DFT-LDA gives trigonal NbTa2W3 in No. 164 (remark: doubtful: it includes the strain energy of another functional's geometry) a formation energy of -0.1 eV per atom.
r2SCAN meta-GGA predicts that monoclinic Mg2Sn2Se3Te in No. 8 (-3% equibiaxial strain in (100)) has a lattice constant a of 14.05 Å, a lattice constant b of 4.013 Å, a lattice constant c of 7.168 Å, a density of 5.424 g/cm³, a mean distance to the nearest neighbour of 2.819 Å and a shortest distance from Sn to its first shell of neighbours of 2.918 Å.